Simulation summary

1. Sb2Te3, lattice Sb atom given an initial recoil energy, tetradymite-type (R-3m), 6-fold Te coordination of the PKA, 140 atoms, 0 K, r2SCAN+rVV10 lattice constants, PKA direction [-1 0.39 0.61 0.14] in four-index hexagonal notation, 19° from the nearest PKA→neighbour bond vector, passing 1.0 Å from the Te atom 2.8 Å along its path, one run with E_PKA = 20.6 eV: r²SCAN molecular dynamics instantaneous KE of the primary recoil (t = 77.94 fs) 3.24 eV, instantaneous KE of the primary recoil (t = 114.58 fs) 0.88 eV, instantaneous KE of the primary recoil (t = 170.48 fs) 0.21 eV, instantaneous KE of the primary recoil (t = 259.51 fs) 0.16 eV, instantaneous KE of the primary recoil (t = 387.01 fs) 0.52 eV, instantaneous KE of the primary recoil (t = 574.51 fs) 0.46 eV
2. a-In-Ga-O (cation ratio In:Ga = 2:1), Ga atom (bonded to 4 O; 3.27 Å from the defect) at an O vacancy holding one H (charge -1; as H on metal; the missing O was bonded to 4 In; nearest metals In at 2.0 Å, In at 2.2 Å, In at 2.4 Å, In at 2.6 Å and Ga at 3.4 Å): LAK on r²SCAN geometries (remark: such values missed their lab check; a learned potential made the glass; it may ionize in a larger cell; metals trap two of the electrons, and in HSE06 such forms are almost never as stable as charge +1; includes a lasting rearrangement of the glass) ⁷¹Ga quadrupolar coupling constant C_Q 22.3 MHz